First-principles data

Stillinger-Weber (force field) predicts that Zn2Hg2SSeTe2 (Cmm2) (remark: without LO-TO splitting) has a maximum zone-center phonon frequency (no LO-TO splitting) of 402 cm^-1.
DFT-PBEsol predicts that Hg4 Mg1 S4 Se1 (#160) (-1.6% biaxial strain in the (0001) plane) (remark: without LO-TO splitting) has a maximum zone-center phonon frequency (no LO-TO splitting) of 357 cm^-1.
DFT-PBEsol predicts that Co2 Mg1 Sc3 (#123) (remark: doubtful; without LO-TO splitting) has a maximum zone-center phonon frequency (no LO-TO splitting) of 305 cm^-1.
DFT (r2SCAN) gives Cd1 Pt1 W1 (#129) (+3% biaxial strain in the (001) plane, other dimensions held) (remark: without LO-TO splitting) a maximum zone-center phonon frequency (no LO-TO splitting) of 198 cm^-1.
PET-OMAD-S (machine-learned potential) gives Cu1 In2 Zn1 (#194) (remark: without LO-TO splitting) a maximum zone-center phonon frequency (no LO-TO splitting) of 201 cm^-1.
DFT (r2SCAN) predicts that Al3 Ru2 (#139) (-4.5% biaxial strain in the (110) plane) (remark: without LO-TO splitting) has a maximum zone-center phonon frequency (no LO-TO splitting) of 474 cm^-1.
AM05 predicts that Au2 F6 Ti1 (#162) (remark: without LO-TO splitting) has a maximum zone-center phonon frequency (no LO-TO splitting) of 580 cm^-1.
DFT (r2SCAN) predicts that F5 K1 Rb1 Sc1 (#47) (on the lattice of RbKAlF5) (remark: without LO-TO splitting) has a maximum zone-center phonon frequency (no LO-TO splitting) of 856 cm^-1.
MACE-MPA-0 (machine-learned potential) gives Ag1 Au2 Ga2 La1 (#164) (remark: without LO-TO splitting) a maximum zone-center phonon frequency (no LO-TO splitting) of 155 cm^-1.
GAM predicts that Sb3Se2 (R-3m) (-3.6% biaxial strain in the (0001) plane) (remark: doubtful: it relaxed to a cell whose proportions differ from the given one's by over 8%; without LO-TO splitting) has a maximum zone-center phonon frequency (no LO-TO splitting) of 205 cm^-1.
SOGGA predicts that Ga1 Mg1 Ru1 (#47) (remark: without LO-TO splitting) has a maximum zone-center phonon frequency (no LO-TO splitting) of 326 cm^-1.
PET-OMat-S+D3(BJ) (machine-learned potential) gives As1 Cd1 I1 Sr1 (#166) (+1% biaxial strain in the (0001) plane) (remark: without LO-TO splitting) a maximum zone-center phonon frequency (no LO-TO splitting) of 174 cm^-1.
DFT-PBEsol predicts that Ca2 Cs4 S1 Te3 (#8) (+1.5% shear strain between [001] and [010]) (remark: without LO-TO splitting) has a maximum zone-center phonon frequency (no LO-TO splitting) of 278 cm^-1.
DFT-PBEsol gives In3 Ru1 (#136) (+2% biaxial strain in the (110) plane) (remark: without LO-TO splitting) a maximum zone-center phonon frequency (no LO-TO splitting) of 256 cm^-1.
rVV10 gives Bi1 F1 S1 (#156) (remark: without LO-TO splitting) a maximum zone-center phonon frequency (no LO-TO splitting) of 271 cm^-1.
optB88-vdW gives Sc2PN (P4/mmm) (at 1.5 GPa) (remark: without LO-TO splitting) a maximum zone-center phonon frequency (no LO-TO splitting) of 452 cm^-1.